DFT results

YTiNi in Pnma; HSE12s; volume: 19.1 Å³ per atom